When a C atom (in a molecule with no bond to the surface; bonded to H, 2 C and Mo; one of 12 alike) of intact adsorbed Mo(C6H6)2 on OH-terminated α-cristobalite SiO2(101) bearing 4.9 single Si–OH groups per square nanometer (adsorbate coverage of 0.61 per nm²) is calculated with PBEsol ΔSCF on r2SCAN+rVV10 geometries (remark: not checked against measurements), the core-level C 1s binding-energy shift (relative to C bonded to H, 2 C and Mo in gaseous Mo(C6H6)2) is 0.06 eV.

We ran HSE06 ΔSCF on r2SCAN+rVV10 geometries on a C atom (in C6H18HfN3; bonded to 3 H and N; one of 6 alike) of the adsorbed product of the step N-H* + Hf(NMe2)4 → N-Hf(NMe2)3* + HNMe2 on β-Si3N4(10-10) with 4.5 NH2 and 4.5 NH per nm² (coverage 0.76 per nm²) (remark: not checked against measurements; the product may have lower forms) and found that its C 1s core-level shift (CLS) vs. C bonded to 3 H and N in gas-phase TDMAH, averaged over 8 such atoms is -1.47 eV.